First-principles data

HfTaN in P4/nmm was studied in HSE06, where its cell volume per atom equals 14.1 Å³/atom.
Nb4Au in C2/m was studied in PBEsol, where its cell volume per atom equals 17.3 Å³/atom.
IrAlO4 in Cmmm was studied in MACE-MPA-0 (machine-learned potential), where its cell volume per atom equals 10.2 Å³/atom.
Ag2SnSe2Te in Cmc21 was studied in r2SCAN, where its cell volume per atom equals 29.8 Å³/atom.
Within r2SCAN, HfTiSiGeO8 in Imm2 is found to have a cell volume per atom of 10.0 Å³/atom.
Within r2SCAN, Hf3Zr3P2As2 in Cm is found to have a cell volume per atom of 19.8 Å³/atom.
GeAs2Te4 in R-3m was studied in LDA, where its cell volume per atom equals 26.1 Å³/atom.
Within r2SCAN, Nb2Ir3Co3 in Amm2 is found to have a cell volume per atom of 13.8 Å³/atom.
Y2SnN in R-3m was studied in MACE-MPA-0 (machine-learned potential), where its cell volume per atom equals 21.0 Å³/atom.
Within EAM (force field), FeCo2Ni4 in R3m is found to have a cell volume per atom of 11.1 Å³/atom.
Within SevenNet-0 (machine-learned potential), CrZn8 in I4/mmm is found to have a cell volume per atom of 14.5 Å³/atom.
Within PBEsol, Ge3Se2Te in P2_1/m is found to have a cell volume per atom of 23.7 Å³/atom.
Ba2OsH6 in Fm-3m was studied in MACE-MPA-0 (machine-learned potential), where its cell volume per atom equals 14.8 Å³/atom.
Within rVV10, La4H3FCl8 in Imm2 is found to have a cell volume per atom of 23.1 Å³/atom.
Within HSE06, Ta6FeRu in C2/m is found to have a cell volume per atom of 16.4 Å³/atom.
Within SevenNet-l3i5 (machine-learned potential), Rh2Co3Ru in P-1 (remark: doubtful: it relaxed to a cell whose proportions differ from the given one's by over 8%) is found to have a cell volume per atom of 12.6 Å³/atom.
CuFeCoSnGe in Pmma was studied in PET-OMat-S (machine-learned potential), where its cell volume per atom equals 14.4 Å³/atom.
Rh2As2TeSe in P2_1 was studied in PBEsol, where its cell volume per atom equals 18.4 Å³/atom.
Within PBEsol, Au3Ag3Ga in P6_3/m is found to have a cell volume per atom of 16.6 Å³/atom.
MgGa2SnN4 in Pmm2 was studied in HSE06, where its cell volume per atom equals 12.6 Å³/atom.
Within HSE06+D3, ZrCl2I2 in C2/c is found to have a cell volume per atom of 37.1 Å³/atom.
Within r2SCAN0, TlInCdGeSe4 in I222 is found to have a cell volume per atom of 27.5 Å³/atom.
Fe2In3GaSe8 in C2 was studied in PET-OMat-S (machine-learned potential), where its cell volume per atom equals 27.6 Å³/atom.
CdZn3Se3Te in Imm2 was studied in r2SCAN, where its cell volume per atom equals 25.6 Å³/atom.